{"compound": "SrNi₄O₈", "space_group": "R3̄m", "method": "G0W0@HSE06", "spin-conserving Eg^dir (G0W0/HSE06) [eV]": 2.17, "spin splitting of the conduction band edge (HSE06+G0W0) [eV]": 0.00, "HSE06+G0W0 band gap [eV]": 2.17, "VBM spin splitting (G0W0, HSE06 starting point) [eV]": 0.00}
{"compound": "CsGdS₄", "space_group": "P4/nbm", "method": "DFT (r2SCAN)", "D_calc [g/cm³]": 4.43, "energy relative to competing phases [meV/atom]": 9, "energy of cohesion [eV per atom]": 4.16}
{"compound": "Sr(H2PO2)2", "space_group": "C2/c", "method": "r2SCAN+rVV10", "D_calc [g/cm³]": 2.73, "energy relative to competing phases [meV/atom]": 44, "energy of cohesion [eV per atom]": 4.36}
{"compound": "Co₂₁Sn₂B₆", "space_group": "Fm3̄m", "system": "double counting: fixed, bands: pbesol, kelvin: 600", "method": "PBEsol+DMFT at 600 K with a fixed double counting, paramagnetic", "energy gap from paramagnetic DMFT [eV]": 0.0, "mass renormalisation factor within DMFT": 1.74, "Sommerfeld coefficient γ per formula unit from DMFT [mJ/(mol K²)]": 246.2, "largest PM-state long-lived site magnetic moment along one axis calculated with DMFT [μ_B]": 0.54, "largest instantaneous local magnetic moment along one axis from DMFT [μ_B]": 1.58}